Simulation summary

Task: estimate the r2SCAN meta-GGA result for the Th2AlH4 (1 0 1) surface (I4/mcm) (terminated by Th over H).
Answer: electron work function 3.00 eV

Task: estimate the r2SCAN meta-GGA result for the Mg2B (10-11) surface (R3m) (terminated by B over B).
Answer: electron work function 4.03 eV

Task: estimate the r2SCAN meta-GGA result for the ScTiCu4In2 (0 0 1) surface (P4/mmm) (terminated by 2 Cu over TiIn).
Answer: electron work function 4.53 eV

Q: What does r2SCAN meta-GGA give for the (001) surface of LaPdAl4 (Cmcm) (ending in Al over LaPdAl)?
A: The electron work function is 3.65 eV.

Q: What does r2SCAN meta-GGA give for the Y3PdPt2In3 (11-21) surface (P-62m) (terminated by 2 Pt over 2 Y)?
A: The electron work function is 3.67 eV.

Q: What does r2SCAN meta-GGA give for the MgVRhIr (1 0 1) surface (P4mm) (terminated by half a plane of Mg over Ir)?
A: The electron work function is 4.21 eV.

Task: estimate the r2SCAN meta-GGA result for the CoPt4 (1 0 1) surface (I4/mmm) (terminated by half a plane of Co over Pt).
Answer: electron work function 5.06 eV

Task: estimate the r2SCAN meta-GGA result for the Zr6CoAl2 (10-10) surface (P-62m) (terminated by Zr over Al).
Answer: electron work function 3.83 eV

Task: estimate the r2SCAN+rVV10 result for the Ge2Te2S (1 5 0) surface (Cmc2_1) (terminated by Ge2TeS over 2 Te).
Answer: electron work function 5.13 eV

Task: estimate the r2SCAN meta-GGA result for the (017) surface of Sr3Ni4Ge4 (Immm) (ending in Ni over Ni and Ge).
Answer: electron work function 3.40 eV

Q: What does r2SCAN meta-GGA give for the (0001) surface of K2Hg7 (P-3m1) (ending in K over 3 Hg)?
A: The electron work function is 2.44 eV.

Task: estimate the r2SCAN meta-GGA result for the L12 NiPt3 (1 1 0) surface (terminated by 2 Pt over NiPt).
Answer: electron work function 5.01 eV